{"formula": "bare Cu(111) slab", "case": "butylsilane adsorbed, 0.88 nm² cell", "xc": "transition-state theory on optB88-vdW//r²SCAN+rVV10", "remark": "not checked against measurements", "log10 of the rate constant for non-dissociative desorption in s⁻¹ at 150 °C": 12.3}
{"formula": "the gas-phase dissociative electron attachment e⁻ + Ph → C6H4 (SMILES c1ccccc#1) + H⁻", "case": "parent molecule: phenyl radical", "xc": "PBE0-D3(BJ)//ωB97X-D3(BJ)", "remark": "not checked against measurements", "thermodynamic energy threshold E_thr at 0 K [eV]": 3.19}
{"formula": "amorphous indium gallium zinc oxide with an atomic ratio of In:Ga:Zn = 3:1:1", "case": "O atom (bonded to 2 In and 2 Zn at 2.01 to 2.21 Å), defect-free, quenched sample 2", "xc": "r2SCAN meta-GGA", "remark": "such values missed their lab check; a learned potential made the glass", "¹⁷O quadrupole coupling constant (C_Q) [MHz]": -2.38, "EFG asymmetry parameter η": 0.58}
{"formula": "water-solvated [Ti(C4H3O5)(OH)(H2O)2] complex", "case": "distorted octahedral, singlet, ligand bound by 1 alcohol O and 2 carboxyl O; ligand, in any protonation state: L-malate", "xc": "ωB97M-V/SMD//B3LYP-D4 with no outer waters", "Wiberg bond order from Ti to the ligand's alcohol O": 1.01, "lowest titanium–carboxyl oxygen Wiberg bond order": 0.43, "largest Wiberg bond index between Ti and a carboxyl O of the ligand": 0.63, "Wiberg bond order of the Ti–hydroxide bond": 1.10, "smallest Ti–O(water) Wiberg bond index (WBI)": 0.30, "Ti–H₂O Wiberg bond order (highest value)": 0.34}